r²SCAN predicts that a Cu_{Au} center (next to 11 Au and 1 Ir) in tetragonal IrAu8 [I4/mmm] (dopant: Cu, 6.25%) has a cell length a of 8.587 Å, a unit-cell edge length c of 4.104 Å, an average of the 12 shortest interatomic distances from the doping site of 2.842 Å and a ΔV_atom/V_atom of -1.732 %.